DFT results

At the r2SCAN+rVV10 level, the reaction N-GaMe2* + N2H4 → N-GaMe(NHNH2)* + CH4 (co-reactant's ligand exchange; following N-H* + GaMe3 → N-GaMe2* + CH4; the grafted Ga is bonded to one N and one NH2 of the surface) on (0001) surface of β-Si3N4 covered with NH2 (6.0 nm⁻²) and NH (6.0 nm⁻²) (simulation cell of area 1.50 nm²) shows a calculated gap of the thin slab with its surface states (before the step) of 3.82 eV and a calculated gap of the thin slab with its surface states (after the step, with any gaseous product gone) of 3.53 eV.